Computed values

[revPBE+D3(BJ)] ordered Ge0.25Si0.75O2 [Cmmm], neutral Si vacancy (VSi) (site 2 of 2), 24-atom cell (remark: doubtful: the moment doesn't fit the electron count, so bands are partly filled on this k-mesh): total spin moment per cell = 3.095 μB, largest atomic spin magnetic moment = 0.496 μB
[DFT (LDA)] cadmium hafnate [C2/m], (001) surface, 21.2 Å film: conduction band minimum below the vacuum level = 4.1 eV
[HSE06@PBE] kieserite-type MgH2SeO5, Se-site S (SSe), 1 in 4: calculated widest band gap in the vicinity of the Fermi level = 5.552 eV, calculated energy separation between the highest filled and lowest empty states = 5.552 eV
[rev-vdW-DF2] ordered Sn0.2Si0.3Ge0.5 [R3m]: calculated energy separation between the highest filled and lowest empty states = 0.000 eV
[vdW-DF2] CSi3 [P3m1]: DOS near EF (about ±0.4 eV) = 0.182 states/eV per atom
[HSE06@PBE] Si3Ge [Imm2], (010) surface, 12.9 Å film, hydrogen-capped: calculated band-gap energy = 1.2 eV
[DFT (PBE)] TaSiC2 [P6_3mc], (10-10) surface, 13.9 Å film: work function = 4.7 eV
[DFT (PBEsol)] HfPtSi (hafnium platinum silicide) [F-43m], neutral Si interstitial (Si_i), 24-atom cell: calculated energy separation between the highest filled and lowest empty states = 0.174 eV